We ran r2SCAN meta-GGA on monoclinic ZnMo₂O₇ (P2₁) and found that its modulus of rigidity is 15 GPa and its E-modulus is 33 GPa.
When orthorhombic KHf₂Se₄ (Pnma) is calculated with r2SCAN+rVV10, the modulus of rigidity is 37 GPa and the E-modulus is 93 GPa.
When Zr3Te4 (P63/m) is calculated with r2SCAN meta-GGA, the modulus of rigidity is 30 GPa and the E-modulus is 74 GPa.
When CsBaCa2Sb2 (P4/nmm) is calculated with r2SCAN+rVV10, the modulus of rigidity is 12 GPa and the E-modulus is 29 GPa.
When La2Ir3Ga (R-3m) is calculated with r2SCAN meta-GGA, the modulus of rigidity is 47 GPa and the E-modulus is 129 GPa.
When tetragonal CsCd₄As₃ (P4/mmm) is calculated with r2SCAN+rVV10, the modulus of rigidity is 18 GPa and the E-modulus is 47 GPa.
We ran r2SCAN meta-GGA on monoclinic MgCr₃N₄ (P2₁/m) and found that its modulus of rigidity is 182 GPa and its E-modulus is 438 GPa.
We ran r2SCAN meta-GGA on Ga3Al5Ge6SiAs9 (Cm) and found that its modulus of rigidity is 33 GPa and its E-modulus is 85 GPa.